DFT results

CdHgS2 in P-4m2, +2% uniaxial strain along [110] | DFT-PBEsol | lattice parameter along the a axis: 4.174 angstrom | unit-cell parameter c: 5.793 angstrom | density: 6.207 g cm⁻³ | avg. NN distance rNN: 2.535 angstrom | shortest bond length from Cd to its first coordination sphere: 2.530 angstrom | largest Cd–ligand distance in the first coordination shell: 2.530 angstrom
TiMoN2 in P63/mmc, at 4 GPa | DFT-PBEsol | lattice parameter along the a axis: 2.820 angstrom | unit-cell parameter c: 11.05 angstrom | density: 7.504 g cm⁻³ | avg. NN distance rNN: 2.125 angstrom | shortest bond length from Mo to its first coordination sphere: 2.155 angstrom | largest Mo–ligand distance in the first coordination shell: 2.155 angstrom
tetragonal intermetallic Mg2Cu5 in I4/mmm | DFT-PBE | lattice parameter along the a axis: 3.068 angstrom | unit-cell parameter c: 20.89 angstrom | density: 6.187 g cm⁻³ | avg. NN distance rNN: 2.604 angstrom | shortest bond length from Mg to its first coordination sphere: 2.715 angstrom | largest Mg–ligand distance in the first coordination shell: 3.289 angstrom
orthorhombic barium silver nickel fluoride BaAgNi2F7 in Imma | PBE+U | lattice parameter along the a axis: 7.605 angstrom | b-axis lattice constant: 7.941 angstrom | unit-cell parameter c: 10.69 angstrom
rhombohedral ordered InAs0.5Sb0.5 in R3m, under uniaxial strain of -1% in the [1-100] direction | DFT-PBEsol | lattice parameter along the a axis: 4.435 angstrom | unit-cell parameter c: 43.78 angstrom | density: 5.655 g cm⁻³ | avg. NN distance rNN: 2.696 angstrom | shortest bond length from In to its first coordination sphere: 2.632 angstrom | largest In–ligand distance in the first coordination shell: 2.828 angstrom
orthorhombic magnesium mercury zinc telluride MgHgZnTe3 in Imm2, under uniaxial strain of +1% in the [010] direction | DFT-PBEsol | lattice parameter along the a axis: 4.463 angstrom | b-axis lattice constant: 4.526 angstrom | unit-cell parameter c: 18.94 angstrom | density: 5.843 g cm⁻³ | avg. NN distance rNN: 2.720 angstrom | shortest bond length from Zn to its first coordination sphere: 2.651 angstrom
trigonal intermetallic AuPdSn2 in P-31m, at p = 6 GPa | DFT-PBEsol | lattice parameter along the a axis: 7.084 angstrom | unit-cell parameter c: 5.506 angstrom | density: 11.26 g cm⁻³ | avg. NN distance rNN: 2.726 angstrom | shortest bond length from Au to its first coordination sphere: 2.723 angstrom | largest Au–ligand distance in the first coordination shell: 2.753 angstrom
rhombohedral Hf3Zr2C2N3 in R3m, ε_biax = -0.8% in the (0001) plane | DFT-PBE | lattice parameter along the a axis: 3.234 angstrom | unit-cell parameter c: 40.09 angstrom | density: 10.76 g cm⁻³ | avg. NN distance rNN: 2.274 angstrom | shortest bond length from N to its first coordination sphere: 2.242 angstrom | largest N–ligand distance in the first coordination shell: 2.364 angstrom
cobalt fluoride, atomically thin sheet | DFT-PBEsol (remark: doubtful) | lattice parameter along the a axis: 3.092 angstrom
rhombohedral Zr2WSiO8 in R3m, under uniaxial strain of +1.5% in the [0001] direction | DFT-r2SCAN | lattice parameter along the a axis: 5.903 angstrom | unit-cell parameter c: 31.07 angstrom | density: 2.776 g cm⁻³ | avg. NN distance rNN: 1.780 angstrom | shortest bond length from Zr to its first coordination sphere: 1.963 angstrom | largest Zr–ligand distance in the first coordination shell: 1.994 angstrom
PrNi2As2 in P4/nmm | DFT-PBE | lattice parameter along the a axis: 4.227 angstrom | unit-cell parameter c: 9.488 angstrom
GeSc2Se2Te2 in Imm2, at 3 GPa | DFT-PBE | lattice parameter along the a axis: 5.557 angstrom | b-axis lattice constant: 5.715 angstrom | unit-cell parameter c: 11.14 angstrom | density: 5.405 g cm⁻³ | avg. NN distance rNN: 2.690 angstrom | shortest bond length from Ge to its first coordination sphere: 2.605 angstrom